Computed values

r2SCAN+rVV10 with HSE06 band edges gives the PtSeS/WS₂ vdW heterojunction (remark: this method failed a lab check: barrier for holes) a valence band step from PtSeS to WS₂ of 0.838 eV. r2SCAN+rVV10 with HSE06 band edges predicts that the GeSe/SnSb₂Te₄ vdW heterojunction (remark: this method failed a lab check: barrier for holes) has a valence band step from GeSe to SnSb₂Te₄ of 0.010 eV. r2SCAN+rVV10 with HSE06 band edges predicts that the PdS₂/CdI₂ vdW heterojunction (remark: this method failed a lab check: barrier for holes) has a valence band step from PdS₂ to CdI₂ of -0.488 eV. r2SCAN+rVV10 with HSE06 band edges gives the Sb₂Te₃/MoₓW₁₋ₓSe₂ (x = 0.5) vdW heterojunction (remark: this method failed a lab check: barrier for holes) a valence band step from Sb₂Te₃ to Mo₀.₅W₀.₅Se₂ of -0.284 eV. r2SCAN+rVV10 with HSE06 band edges gives the WSeTe/PtTe₂ vdW heterojunction (remark: this method failed a lab check: barrier for holes) a valence band step from WSeTe to PtTe₂ of 0.202 eV. r2SCAN+rVV10 with HSE06 band edges gives HfS2 on BiClTe (remark: this method failed a lab check: barrier for holes) a valence band step from HfS₂ to BiClTe of 0.879 eV. r2SCAN+rVV10 with HSE06 band edges gives the MoₓW₁₋ₓSe₂ (x = 0.5)/MoSe₂ vdW heterojunction (remark: this method failed a lab check: barrier for holes) a valence band step from Mo₀.₅W₀.₅Se₂ to MoSe₂ of -0.192 eV. r2SCAN+rVV10 with HSE06 band edges predicts that the ZrNI/MoₓW₁₋ₓS₂ (x = 0.75) vdW heterojunction (remark: this method failed a lab check: barrier for holes) has a valence band step from ZrNI to Mo₀.₇₅W₀.₂₅S₂ of -0.743 eV.